rutile GeO2, Cr-on-Ge substitution, charge +1, spin 1/2, about D2h symmetry, nucleus: Ge with 6 O at 1.86 to 1.90 Å, 2.89 Å from the atom with the most spin, mean of 2 alike / PBEsol on HSE06 geometries (remark: the isotropic part lacks core polarization) / ⁷³Ge Fermi contact hyperfine interaction: -34.7 MHz / ⁷³Ge dipolar hyperfine constant T (A∥ = a_iso + 2T): -0.87 MHz
diamond-cubic Ge (Fd-3m), Bi on Ge's site next to S on Ge's site, at the measured lattice, charge 0, spin 1/2, about Cs symmetry, nucleus: Ge with 4 Ge at 2.45 Å, 6.15 Å from the atom with the most spin, mean of 2 alike / DFT-HSE06 (remark: this charge is never the stable one; sensitive to the k-mesh; the isotropic part lacks core polarization) / ⁷³Ge Fermi contact hyperfine interaction: -15.6 MHz / ⁷³Ge dipolar hyperfine constant T (A∥ = a_iso + 2T): -1.24 MHz